Simulation summary

r2SCAN+rVV10 run on cubic TlBr(110) on tetragonal CuGaSe2(101), coincidence cell 2 finished: interface separation energy = 0.370 J/m^2, minimum distance across the interface d_min = 2.43 Å, interfacial dipole = -0.603 eV
r2SCAN+rVV10 run on P42/mnm CoF2(100) on Fd-3m Si(110) finished: interface separation energy = 1.44 J/m^2, minimum distance across the interface d_min = 1.70 Å, interfacial dipole = -0.367 eV
r2SCAN+rVV10 run on bcc Ta(100) on orthorhombic InGaN2(010) [wurtzite (10-10)] (remark: this method failed a lab check: work of separation) finished: interface separation energy = 3.51 J/m^2
r2SCAN+rVV10 run on cubic TiC(100) on hexagonal Mg(10-11) finished: interface separation energy = 2.15 J/m^2, minimum distance across the interface d_min = 2.15 Å, work function difference (TiC minus Mg) = 0.748 eV
r2SCAN+rVV10 run on I41/amd Sn(101) on P63/mmc Ti2GaC(10-10), fit 3 finished: interface separation energy = 1.68 J/m^2, minimum distance across the interface d_min = 2.30 Å, work function difference (Sn minus Ti2GaC) = 0.0100 eV
r2SCAN+rVV10 run on Fm-3m CsF(100) on Fm-3m PbS(100) finished: interface separation energy = 0.400 J/m^2, minimum distance across the interface d_min = 3.01 Å, interfacial dipole = -1.55 eV
r2SCAN+rVV10 run on P63/mmc Ru(0001) on I-42m Cu2HgSiTe4(110) (remark: this method failed a lab check: work of separation) finished: interface separation energy = 2.37 J/m^2
r2SCAN+rVV10 run on cubic NiAl(111) on cubic LaH2(111) finished: interface separation energy = 3.19 J/m^2, minimum distance across the interface d_min = 1.58 Å, work function difference (NiAl minus LaH2) = 1.86 eV
r2SCAN+rVV10 run on Fm-3m HfC(100) on Pmn21 Te2SO7(010) (remark: this method failed a lab check: work of separation) finished: interface separation energy = 0.429 J/m^2
r2SCAN+rVV10 run on Rh(001)/Hf-terminated SrHfO3(101) stack (remark: this method failed a lab check: a work of adhesion's change between two substrates) finished: work of interfacial separation per unit area = 1.86 J/m^2, interfacial work of adhesion (bounded above by 2γ of the metal) = 1.86 J/m^2, Young's contact angle = 113 degrees
r2SCAN+rVV10 run on orthorhombic NiGe(011) on orthorhombic SrSn(010) finished: interface separation energy = 1.60 J/m^2, minimum distance across the interface d_min = 2.84 Å, work function difference (NiGe minus SrSn) = 2.69 eV
r2SCAN+rVV10 run on P2/c YTaO4(11-1) on C2/c SrGeO3(10-1) finished: interface separation energy = 1.18 J/m^2, minimum distance across the interface d_min = 1.84 Å, interfacial dipole = 0.652 eV